DFT results

When the surface reaction CHCCH(a) → CHC(a) + CH(a) over Si-terminated IrSi(011) (axes b < a < c) is calculated with RPBE//rev-vdW-DF2, the activation barrier from the adsorbed reactant is 1.92 eV. When Ta at a substitutional site (Ta_Ni) in fcc Ni is calculated with RPBE (remark: this method missed its lab check), the relaxation volume is 6.4 Å³, the slope of the formation energy with tensile biaxial strain in the (111) plane is -102 meV/% and the slope of the formation energy with tensile strain under uniaxial stress along [100] is -21 meV/%. We ran a mean-field microkinetic model on optB88-vdW//rev-vdW-DF2 (worse than guessing on published processes) on thermal ALD growth of Mo on the Mo(321) surface by alternating pulses of CpMo(η3-allyl)(CO)2 and O3 (doses: 10 Pa for 2 s then 100 Pa for 10 s, with 5 s purges) (remark: this model missed its lab check; every site acts as a step edge in the model; the precursor already loosens a ligand as it lands; the model has no sink for the precursor's carbon, so any that stays limits growth; saturation is unsure, as dense layers rebuild the surface) and found that its lowest temperature of the ALD window (scanned from 50 to 400 °C) is 300 °C. When the 24 In atoms in a-InGaZnO4 model prepared by cooling at 270 K/ps (defect-free, quenched sample 6) is calculated with r2SCAN with semicore states (remark: such values missed their lab check, which had only other elements; a learned potential made the glass), the mean size of the quadrupole coupling C_Q of ¹¹⁵In (over all) is 247 MHz, the mean size of the quadrupole coupling C_Q of ¹¹⁵In (over the 10 bonded to 5 O) is 282 MHz and the mean size of the quadrupole coupling C_Q of ¹¹⁵In (over the 13 bonded to 6 O) is 220 MHz. We ran r2SCAN ΔSCF on r2SCAN+rVV10 geometries on a surface Ti atom (bonded to 6 O; 1.5 Å below the adsorbate-free surface's top heavy atom) beside the adsorbed product of the step O-H* + TiCl4 → O-TiCl3* + HCl on hydroxylated (001) face of anatase-phase TiO2 bearing 4.7 terminal OH groups per square nanometer (coverage 0.78 per nm²) (remark: its lab check passed, but had no case like this; the real surface's full reconstruction is left out; its calibration, in a metal, may not carry over; the product may have lower forms; less sure, as electrons probably drifted into a level that the hole pulls down; less sure for a transition metal in a compound) and found that its core-level Ti 2p3/2 binding energy (from the vacuum level of the adsorbate-free surface, calibrated to one measured line) is 463.46 eV. When a Ga atom (bonded to 4 O at 1.83 to 1.92 Å) in amorphous indium gallium oxide with an atomic In:Ga ratio of 2:1 (defect-free, quenched sample 1) is calculated with r2SCAN meta-GGA (remark: such values missed their lab check; a learned potential made the glass), the quadrupole coupling C_Q of ⁷¹Ga is 15.3 MHz and the field-gradient asymmetry η is 0.66. We ran LAK on r2SCAN geometries on an O atom (bonded to 2 In and 1 Ga; 3.23 Å from the defect) at an O vacancy (charge 0; the missing O was bonded to 4 In; nearest metals In at 1.9 Å, In at 2.1 Å, In at 2.2 Å, Ga at 3.3 Å and In at 3.6 Å) in amorphous indium gallium oxide with an atomic In:Ga ratio of 1:2 (remark: such values missed their lab check; a learned potential made the glass) and found that its quadrupole coupling C_Q of ¹⁷O is 4.59 MHz. We ran HSE06 on r2SCAN+rVV10 geometries on monoclinic (P21/c) ZrO2 with Sr on 3.12% of the cation sites and compensating vacancies on 1.56% of the O sites (clamped to the polar phase's (111) plane at +2% biaxial strain, in its own lowest orientation, one quasi-random Zr31SrO63 cell) (remark: not checked against measurements) and found that its energy relative to the polar Pca21 film is -8.9 meV per formula unit. We ran r2SCAN+rVV10 on (cyclopentadienyl)tris(dimethylamido)hafnium adsorbed on a full inhibitor layer of butanal (bound by butanal → C4H7O* + ½ H2; 4.0 per nm²), less one molecule per cell, on W(110) (clean surface) (1.48 nm² cell) (remark: not checked against measurements) and found that its molecular adsorption energy (negative if bound) is -1.05 eV. When the reaction C3H9Si* + H2O → C3H10OSi + H* at a full inhibitor layer of chlorotrimethylsilane (bound by SiMe3Cl + H* → SiC3H9* + HCl; 2.5 per nm²) on a-HfO2 slab with 6.7 surface OH per nm² (1.19 nm² cell, gas at 10 Pa) is calculated with transition-state theory on HSE06-D3(BJ)//r2SCAN+rVV10 (remark: r2SCAN+rVV10 missed its lab check on layers' densities and losses; one patch of a glass that a learned potential made; with estimated vibrations), the log10 of the rate constant of the reaction from the adsorbed state in s⁻¹ (250 °C) is -7.1. When B2 NiAl is calculated with r2SCAN meta-GGA (remark: not checked against measurements), the Fermi surface area summed over both spins is 42.0 Å⁻², the mean Fermi velocity is 7.90 ×10⁵ m/s and the density of states at the Fermi level is 0.395 states/(eV atom). We ran r2SCAN+rVV10 on an isolated slab with 3 metal-atom layers built from bulk ferroelectric Pca21 ZrO2 in the (101) orientation (polar axis c, bare, faces named by its polarization as cut) (remark: not checked against measurements; the film left that phase as it relaxed, and what it became depends on the search) and found that its spacing between cation layers 1 and 2 (counted from the polarization's positive face) is 1.670 Å and its spacing between cation layers 2 and 3 (counted from the polarization's positive face) is 1.670 Å. We ran harmonic transition-state theory on optB88-vdW//rev-vdW-DF2 on the reaction CH4* → CH3* + H* on Ru(0001) precovered with 6.9 CH3 per nm² (1.02 nm² cell) (remark: the same calculation in rev-vdW-DF2 missed its lab check on clean surfaces' barriers) and found that its log10 of the forward rate constant in s⁻¹ (200 °C) is 2.4, its log10 of the forward rate constant in s⁻¹ (300 °C) is 3.7, its log10 of the forward rate constant in s⁻¹ (400 °C) is 4.7, its log10 of the backward rate constant in s⁻¹ (300 °C, per site at unit coverages) is 8.4 and its log10 of the reaction probability per collision from the gas (300 °C, if the layer doesn't block it) is -6.9. When the reaction MoH2F(g) → MoH2(g) + F(g) is calculated with B2GP-PLYP-D3(BJ)//ωB97X-D3(BJ) (remark: not checked against measurements), the bond dissociation energy at 0 K is 5.20 eV. When H at the Ru(0001)/N-terminated WC-type TaN(0001) coincidence interface (one solute atom per 1.01 nm², matched at 16:13 surface cells, rotated by 13.9°, TaN strained by 2.2% and 2.2%) is calculated with r2SCAN meta-GGA (remark: not checked against measurements; an idealized interface, with no sites tried inside the TaN), the segregation energy from an interstitial site in bulk Ru (negative if bound) (most stable site) is 0.03 eV. When F in place of one Mo atom 3.1 Å below the Si-terminated tetragonal MoSi2(112) surface (F relaxes off the site) is calculated with RPBE on rescaled rev-vdW-DF2 geometries (remark: the same calculation in rev-vdW-DF2 missed its lab check on pure metals), the substitution energy (F taken from gaseous HF minus ½ H2, Mo returned to solid Mo) is 3.86 eV and the segregation energy (from the like site 5.0 Å deep, negative if this site is favored) is -0.75 eV. We ran rev-vdW-DF2//r2SCAN+rVV10 on the reaction SiH4(g) → SiH3* + H* (dissociative adsorption; SiH3 goes to the C atom and H to the Si atom) at an atom of a step's edge and a top atom bonded to it (bare C and bare Si) on 4H-polytype SiC, (0001) surface with bilayer steps, remaining dangling bonds terminated by H (2.62 nm² cell) (remark: not checked against measurements) and found that its adsorption energy before reaction (negative if bound) is -0.42 eV and its reaction energy (from the separated reactants to the product) is -2.49 eV. We ran binary-encounter-Bethe (BEB) theory on Hartree-Fock orbitals with an ωB97M-V threshold on gaseous Zr(MeCp)2(OMe) (name: methoxobis(methylcyclopentadienyl)zirconium) (remark: not checked against measurements; Hartree-Fock's electronic state may differ from DFT's) and found that its electron-impact ionization rate coefficient (Maxwellian electrons, kT = 2 eV) is 2.6e-15 m³/s, its electron-impact ionization rate coefficient (Maxwellian electrons, kT = 3 eV) is 1.3e-14 m³/s, its electron-impact ionization rate coefficient (Maxwellian electrons, kT = 5 eV) is 6e-14 m³/s and its electron-impact ionization rate coefficient (Maxwellian electrons, kT = 10 eV) is 2.7e-13 m³/s. When the surface reaction C2H5* → C2H4* + H* on the Al-terminated γ-TiAl(110) surface is calculated with harmonic transition-state theory on RPBE//rev-vdW-DF2, the log10 of the forward rate constant in s⁻¹ (200 °C) is 1.2, the log10 of the forward rate constant in s⁻¹ (300 °C) is 3.1, the log10 of the forward rate constant in s⁻¹ (400 °C) is 4.5 and the log10 of the backward rate constant in s⁻¹ (300 °C, per site at unit coverages) is 10.6. When an ordered monolayer of the phosphonic acid C10H6F17O3P (R-PO(OH)2 → RPO3H* + ½ H2, R = 1H,1H,2H,2H-perfluorodecyl) on adsorbate-free Cu(100) surface (2.25 molecules per nm², 1 per cell) is calculated with rev-vdW-DF2 (remark: this kind of calculation missed its lab check; such changes were mostly too negative), the change in work function on coating is -0.57 eV. We ran r2SCAN+rVV10 on a B atom (in BCl2; bonded to 2 Cl, and to Co of the surface) of reacted BCl3 (split into BCl2 (on Co and Si) and Cl (on Co and Si)) on clean Si-Co-Si trilayer-terminated CoSi2(111) (coverage 0.91 per nm²) (remark: other products may be lower) and found that its shortest bond length B-Cl is 1.78 Å, its longest bond length B-Cl is 1.90 Å, its bond length B-Co (to the surface) is 1.94 Å and its height above the adsorbate-free surface's top heavy atom is 1.4 Å. When an In atom (bonded to 5 O at 2.09 to 2.26 Å) in amorphous In-Zn oxide (In:Zn = 5:1) (defect-free, quenched sample 2) is calculated with HSE06 on r2SCAN geometries (remark: such values missed their lab check, which had only other elements; a learned potential made the glass), the quadrupole coupling C_Q of ¹¹⁵In is 216 MHz. When pentakis(dimethylamido)tantalum adsorbed on a full inhibitor layer of bis(dimethylamino)dimethylsilane (bound by SiMe2(NMe2)2 + H* → SiC4H12N* + C2H7N; 0.7 per nm²) on amorphous SiO2 with a methylated surface, used as a model of SiOCH, having 2.8 Si-CH3 and 1.4 OH per square nanometer (1.45 nm² cell, gas at 10 Pa) is calculated with transition-state theory on r2SCAN+rVV10 (remark: not checked against measurements; one patch of a glass that a learned potential made; the slab may have a lower form; with estimated vibrations), the log10 of the equilibrium fractional coverage by the intact molecule, ignoring reactions (250 °C) is -9.5. When the Sc_Li point defect in R3c LiNbO3, located at the 180° domain wall with wall plane (11-20) (the Y wall, charge +2, defect at (0.25, 0.25, 0.25) of the non-polar parent's rhombohedral cell, one defect per 82 Å² of wall) is calculated with PBEsol on r2SCAN+rVV10 geometries (remark: not checked against measurements; uncorrected for its images' field, which can attract the wall), the barrier for the wall to step through the defect (easier direction) is 0.564 eV, the barrier for the wall to step through the defect (harder direction) is 0.602 eV, the highest overall climb for the wall to pass the defect (easier direction) is 0.660 eV and the highest overall climb for the wall to pass the defect (harder direction) is 0.673 eV.